Computed values

SevenNet-l3i5 (machine-learned potential) run on Cu2EuGe2 (#69) finished: cell volume per atom = 18.1 Å^3/atom
r2SCAN meta-GGA run on nickel selenide (NiSe) (#164) (remark: doubtful: it includes the strain energy of another functional's geometry) finished: E_form = -0.28 eV per atom; vs lab value: NiSe (phase not stated): formation enthalpy = -74.9 kJ/mol (298 K)
HSE06 hybrid DFT run on Cs2Li3Br5 (C2/m), (010) surface, 8.7 Å film finished: EA = 1.49 eV
GGA-PBEsol run on AuY, slab cut parallel to the (100) plane, roughly 11 angstroms thick finished: length of lattice vector a = 4.607 Å, lattice parameter b = 10.84 Å, mean nearest-neighbour distance = 2.935 Å, vertical distance between the top and bottom atoms = 9.133 Å
HSE06 hybrid DFT run on AgCuNi2Ti8 (#139) finished: E_form = -0.16 eV per atom
r2SCAN meta-GGA run on Cu5Co6Ru3 (#156), Rh replacing Co (site 5 of 6), Rh doping level: 16.7% finished: electronic DOS in a window of about ±0.4 eV centered on the Fermi energy = 0.827 states/eV per atom, spin polarization around the Fermi energy = -21.75 %, maximum spin magnetic moment on a single atom = 2.049 μ_B
r2SCAN-L run on TiHf4N5 (#87) finished: electronic DOS in a window of about ±0.2 eV centered on the Fermi energy = 0.374 states/eV per atom
r2SCAN meta-GGA run on ZnRhSr2 (#160) finished: electronic DOS in a window of about ±0.2 eV centered on the Fermi energy = 0.706 states/eV per atom, Fermi-surface average of v_F = 4.423 10⁵ m/s
mBEEF run on PdYAs (#157), neutral vacant Pd site, 27-atom supercell, elemental reference states (remark: doubtful: it includes the strain energy of another functional's geometry) finished: formation energy E_f = 1.19 eV
r2SCAN meta-GGA run on VTaNb3N5 (#8) finished: electronic DOS in a window of about ±0.4 eV centered on the Fermi energy = 0.148 states/eV per atom, Nb3V2N5–Nb3Ta2N5 mixing energy (Cm endmembers as reference) = 8.432 meV per atom
HSE06 hybrid DFT run on Ir2RuNb (#123), Ni replacing Ir, 1 in every 16 substituted finished: electronic DOS in a window of about ±0.4 eV centered on the Fermi energy = 0.459 states/eV per atom
HSE06 hybrid DFT run on WAg2Se4, vanadium replacing W in a sheet, 1 in every 4 substituted finished: computed widest gap in the density of states around E_F = 1.345 eV, maximum spin magnetic moment on a single atom = 0.124 μ_B